Calculated properties

At the r²SCAN+U+rVV10 level, NiZrSnO$_{6}$ in P4$_{2}$nm shows a mass per unit volume of 6.06 g/cc and a ΔE vs. competing phases of 203 meV/atom.
According to PBEsol, TiTa$_{3}$C in Pm has a mass per unit volume of 13.44 g/cc and a density of states at the Fermi level of 0.73 per eV per atom.
According to r2SCAN, KBaFeRu3As4 in Pmm2 has a mass per unit volume of 6.48 g/cc, a ΔE vs. competing phases of 39 meV/atom, an E$_{coh}$ of 4.38 eV atom⁻¹ and a density of states at the Fermi level of 0.46 per eV per atom.
At the r²SCAN+rVV10 level, RhSe$_{2}$ in Pnnm shows a mass per unit volume of 7.57 g/cc, an E$_{coh}$ of 4.20 eV atom⁻¹ and a density of states at the Fermi level of 0.794 per eV per atom. In experiments on RhSe2 (pyrite, Pa-3), the density is 8.03 g/cm³ (powder, experimental density).
At the r2SCAN level, bcc Co shows a mass per unit volume of 8.92 g/cc, a ΔE vs. competing phases of -6 meV/atom, an E$_{coh}$ of 4.73 eV atom⁻¹ and a density of states at the Fermi level of 0.93 per eV per atom. In the lab, Co (P63/mmc) shows a cohesive energy of 4.43 eV per atom (0 K). In the lab, Co (α) shows a density of 8.9 g/cm³ (293 K).
At the r2SCAN level, SrTiTeO$_{5}$ in P2$_{1}$/m shows a mass per unit volume of 5.24 g/cc, a ΔE vs. competing phases of 71 meV/atom and an E$_{coh}$ of 5.38 eV atom⁻¹.
According to r2SCAN, YGe3N5 in Pna21 has a mass per unit volume of 5.20 g/cc and an E$_{coh}$ of 4.92 eV atom⁻¹.
According to r2SCAN, Y$_{6}$CrGe in Amm2 has a mass per unit volume of 4.70 g/cc, a ΔE vs. competing phases of 72 meV/atom, an E$_{coh}$ of 4.25 eV atom⁻¹ and a density of states at the Fermi level of 0.93 per eV per atom.